Simulation summary

manganese sitting on aluminum or gallium sites where the AlN layer meets the underlying GaN(0001), impurity sheet density 2.85×10¹⁴ cm⁻²
functional: HSE06
remark: a nearly equal site gives another shift
solute energy relative to the main interface site (substituted for Al, second atomic layer on the AlN side): 0.00 eV
ΔE (substituting for Al in bulk AlN, relative to the main interface site): -0.04 eV

P in place of Ge or Si at the interface of SiO2 on Si0.75Ge0.25(001), 1.66×10¹⁴ per cm²
functional: r2SCAN
remark: a nearly equal site gives another shift; energies inside the oxide are probably several eV too high; an idealized interface; this method failed its lab check
ΔE (substituting for Ge in bulk Si<sub>0.75</sub>Ge<sub>0.25</sub>, relative to the main interface site): 0.06 eV
ΔE (substituting for Si in bulk Si<sub>0.75</sub>Ge<sub>0.25</sub>, relative to the main interface site): 0.13 eV
energy at the Ge site in the sixth atomic layer of Si<sub>0.75</sub>Ge<sub>0.25</sub> relative to the main interface site: 0.10 eV
relative energy ΔE at the substitutional Ge site in the third atomic layer of Si<sub>0.75</sub>Ge<sub>0.25</sub> (main interface site taken as zero): 0.22 eV
solute energy relative to the main interface site (substituted for Si, second atomic layer on the Si<sub>0.75</sub>Ge<sub>0.25</sub> side): 0.00 eV
solute energy relative to the main interface site (substituted for Ge, second atomic layer on the Si<sub>0.75</sub>Ge<sub>0.25</sub> side): 0.01 eV

Li as an interstitial at the interface of Ge on Si0.25Ge0.75(001), 1.59×10¹⁴ per cm²
functional: HSE06
remark: the alloy is an ordered stand-in
energy difference, bulk interstitial in Si<sub>0.25</sub>Ge<sub>0.75</sub> minus principal interface site: -0.05 eV
energy of the interstitial configuration at the interface, measured from the primary interface site: 0.00 eV
relative energy of an interstitial in bulk germanium (main interface site as zero): 0.03 eV

interstitial F atom at the Si<sub>0.5</sub>Ge<sub>0.5</sub>-on-Si(111) interface, impurity sheet density 1.95×10¹⁴ cm⁻²
functional: r2SCAN
remark: the alloy is an ordered stand-in
relative energy of an interstitial in bulk silicon (main interface site as zero): 0.02 eV
energy of the interstitial configuration at the interface, measured from the primary interface site: 0.00 eV
energy difference, bulk interstitial in Si<sub>0.5</sub>Ge<sub>0.5</sub> minus principal interface site: 0.01 eV